formula, case, method, remark, thermochemical threshold Eth(0 K) [eV]
"electron-induced breakup of a free Al(NH₂) molecule into atomic aluminum, the NH₂⁺ cation and 2 outgoing electrons", -, r2SCAN-D4//ωB97X-D3(BJ), not checked against measurements, 15.25
gas-phase dissociative electron attachment e⁻ + SnCl(OEt) → SnCl⁻ + OEt, -, CCSD(T)//ωB97X-D3(BJ), not checked against measurements; a structure keeps a stray imaginary mode, 2.18
"dissociative attachment of a free electron to WOF (gas phase, products WO⁻ and F)", -, ωB97M-V//ωB97X-D3(BJ), not checked against measurements, 4.79
the gas-phase dissociative electron attachment e⁻ + As(NH2) → As⁻ + NH2, -, CCSD(T)//ωB97X-D3(BJ), not checked against measurements; a ground state's spin is unsure, 1.78
electron-induced gas-phase heterolysis of NiPr to CH₃CHN⁺ and CH₃⁻ with rearrangement of the cation, parent molecule: isopropylnitrene, B2GP-PLYP-D3(BJ)//ωB97X-D3(BJ), not checked against measurements, 7.23
gas-phase dissociative ionization e⁻ + AlH(SiMe3) → Al(SiMe3) + H⁺ + 2 e⁻, -, B2GP-PLYP-D3(BJ)//ωB97X-D3(BJ), not checked against measurements, 15.86
gas-phase dissociative ionization e⁻ + TeH(iPr) → TeH⁺ + iPr + 2 e⁻, -, CCSD(T)//ωB97X-D3(BJ), not checked against measurements, 11.06
the gas-phase dissociative electron attachment e⁻ + SiOI → SiO + I⁻, -, ωB97M-V//ωB97X-D3(BJ), not checked against measurements, -2.57
gas-phase ion-pair formation e⁻ + SiMe2(NCO) → SiMe2⁺ + NCO⁻ + e⁻, -, ωB97M-V//ωB97X-D3(BJ), not checked against measurements, 8.20
gas-phase dissociative electron attachment e⁻ + GaMe2(CH2SiMe3) → GaMe2 + CH2SiMe3⁻, -, r2SCAN-D4//ωB97X-D3(BJ), not checked against measurements, 2.38
the gas-phase dissociative electron attachment e⁻ + Al(OH2) → Al⁻ + H2O, -, B2GP-PLYP-D3(BJ)//ωB97X-D3(BJ), not checked against measurements; a structure keeps a stray imaginary mode; the neutral has a lower form, 0.00
"dissociative attachment of a free electron to CClBrI₂ (gas phase, products CBrI₂⁻ and Cl)", -, B2GP-PLYP-D3(BJ)//ωB97X-D3(BJ), not checked against measurements, 0.46
the gas-phase dissociative ionization e⁻ + NHF → NF + H⁺ + 2 e⁻, -, CCSD(T)//ωB97X-D3(BJ), not checked against measurements, 16.75
gas-phase reaction e + NiFCl → NiF + Cl⁺ + 2e, -, PBE0-D3(BJ)//ωB97X-D3(BJ), not checked against measurements, 17.26
gas-phase dissociative ionization e⁻ + Ir(acac)(cod) → Ir(acac) + cod⁺ + 2 e⁻, "acac: acetylacetonato, cod: 1,5-cyclooctadiene", r2SCAN-D4//ωB97X-D3(BJ), not checked against measurements, 13.51
the gas-phase dissociative ionization e⁻ + HfF(NMe2) → HfF⁺ + NMe2 + 2 e⁻, -, ωB97M-V//ωB97X-D3(BJ), not checked against measurements; spin-contaminated, 10.97
electron-impact ion-pair formation from gas-phase MnO₂F giving MnOF⁺ and O⁻, -, PBE0-D3(BJ)//ωB97X-D3(BJ), not checked against measurements; a ground state's spin is unsure, 12.30
gas-phase dissociative ionization e⁻ + W(NtBu)2(NMe2) → W(NtBu)(NMe2)⁺ + NtBu + 2 e⁻, -, B2GP-PLYP-D3(BJ)//ωB97X-D3(BJ), not checked against measurements; a ground state's spin is unsure, 12.05
gas-phase ion-pair formation e⁻ + SiH2(NHtBu)2 → SiH2(NHtBu)⁻ + NHtBu⁺ (rearranged) + e⁻, -, r2SCAN-D4//ωB97X-D3(BJ), not checked against measurements, 8.03
gas-phase dissociative electron attachment e⁻ + CH2C≡CH → CH2C + CH⁻, parent molecule: propargyl radical, B2GP-PLYP-D3(BJ)//ωB97X-D3(BJ), not checked against measurements, 5.64
reaction SiBr₂I₂(g) + e⁻ → SiBrI₂⁺(g) + Br(g) + 2e⁻, -, B2GP-PLYP-D3(BJ)//ωB97X-D3(BJ), not checked against measurements, 10.87
gas-phase ion-pair formation e⁻ + Hdmap → CH2NMe2⁺ + CH3CHOH⁻ + e⁻, parent molecule: 1-dimethylamino-2-propanol, PBE0-D3(BJ)//ωB97X-D3(BJ), not checked against measurements, 9.29
gas-phase dissociative ionization e⁻ + HiPr-amd → CH3CHNHC(CH3)NCH(CH3)2 + CH3⁺ + 2 e⁻, "parent molecule: N,N'-diisopropylacetamidine", B2GP-PLYP-D3(BJ)//ωB97X-D3(BJ), this method's mean absolute error is over its lab check's limit, 13.17
the gas-phase ion-pair formation e⁻ + NiCl2(NMe3) → NiCl(NMe3)⁺ + Cl⁻ + e⁻, -, B2GP-PLYP-D3(BJ)//ωB97X-D3(BJ), not checked against measurements; an electronic state is unsure, 7.24
the gas-phase dissociative ionization e⁻ + SiCl3(NH2) → SiCl3 + NH2⁺ + 2 e⁻, -, ωB97M-V//ωB97X-D3(BJ), not checked against measurements, 15.85
gas-phase dissociative ionization e⁻ + GaHMe2 → GaHMe + CH3⁺ + 2 e⁻, -, PBE0-D3(BJ)//ωB97X-D3(BJ), not checked against measurements, 13.12
gas-phase electron-impact dissociative ionization GeH₂(NH₂)₂ + e⁻ → NH₂⁺ + GeH₂(NH₂) + 2e⁻, -, B2GP-PLYP-D3(BJ)//ωB97X-D3(BJ), not checked against measurements, 14.67
gas-phase ion-pair formation e⁻ + SiMe2F2 → SiMeF2⁺ + CH3⁻ + e⁻, -, r2SCAN-D4//ωB97X-D3(BJ), not checked against measurements, 11.78
the gas-phase dissociative electron attachment e⁻ + MoF5(SMe) → MoF4(SMe) + F⁻, -, r2SCAN-D4//ωB97X-D3(BJ), not checked against measurements, 0.22
gas-phase dissociative ionization e⁻ + Fe(CO)3(NMe3) → Fe(CO)2(NMe3)⁺ + CO + 2 e⁻, -, ωB97M-V//ωB97X-D3(BJ), not checked against measurements; far from the other functionals; a ground state's spin is unsure, 6.88
gas-phase dissociative ionization e⁻ + InH(NMe2) → InH⁺ + NMe2 + 2 e⁻, -, PBE0-D3(BJ)//ωB97X-D3(BJ), not checked against measurements, 8.97
gas-phase dissociative ionization e⁻ + MoCl4(NMe2) → MoCl4⁺ + NMe2 + 2 e⁻, -, r2SCAN-D4//ωB97X-D3(BJ), not checked against measurements, 10.40